{"compound": "Mg_Ga near the Si3N4/Al0.25Ga0.75N polar-face interfaces", "system": "3.1 Å into Al0.25Ga0.75N from its metal-face (0001) plane, which forms interface 1 with Si3N4", "method": "HSE06", "remark": "one site in one model; shallow levels aren't counted", "stable charge state q for EF anywhere in the Al0.25Ga0.75N band gap [e]": -1}